| Compound | Symmetry | System | Functional | Remark | Donor level (+/0) above Ev [eV] | Donor level (+/0) below Ec [eV] |
|---|---|---|---|---|---|---|
| BaRh2Si9 | C2/c | As on Si's site, site 4e at 0 0.75 0.25 | DD-RSH-CAM | further charges may be stable | 0.17 | 0.00 |